First-principles data

crystal	case	functional	remark	result
clean (0001) surface of ruthenium	reaction Ru(cymene)(chd) → Ru(cymene)* + chd* (Ru(cymene)(chd) = (1,3-cyclohexadiene)(p-cymene)ruthenium), 1.01 nm² cell	r²SCAN+rVV10	not checked against measurements	energy change from isolated reactants to adsorbed products, surface annealed -4.32 eV
decomposition of surface-bound Rh(CH2CHCH2)(CO)2 to surface-bound Rh(CH2CHCH)(CO)2 and hydrogen adatom on Rh(111)	-	rev-vdW-DF2	this method puts whole depositions too far uphill	ΔE_rxn (species adsorbed separately) -0.18 eV